Simulation summary

| Crystal | System | Functional | Remark | Zinc-67 quadrupolar coupling C_Q [MHz] |
|---|---|---|---|---|
| amorphous InGaZnO4 of low density (5.53 g/cm³) | Zn atom (bonded to 4 O; 3.63 Å from the defect) at an O vacancy holding one H (charge -1; as H on metal; the missing O was bonded to 1 Ga and 2 Zn; nearest metals Ga at 1.6 Å, Zn at 2.4 Å, Zn at 2.8 Å, Zn at 3.3 Å and Ga at 3.3 Å) | LAK on r2SCAN geometries | such values missed their lab check; a learned potential made the glass; metals trap two of the electrons, and in HSE06 such forms are almost never as stable as charge +1 | 24.1 |